gas-phase reaction CH3CH(CH3)NHCCH → CH3CHNHCCH + CH3 by a collision-limit estimate on r2SCAN-D4//PBE0-D3(BJ) with Lindemann falloff (remark: not checked against measurements) -> log10 of an upper bound on the rate constant in s⁻¹ (300 °C, in 100 Pa of N2) -8.8